Calculated properties

[PBEsol] PZT 50/50 (Pb₂ZrTiO₆) (I4/m, No. 87): crystallographic density Dx = 8.329 g/cm³, mean nearest-neighbour (NN) spacing = 2.109 Å, lattice constant a = 5.651 Å, c = 8.109 Å, average nearest-neighbor distance at the 12-coordinate Pb site = 2.846 Å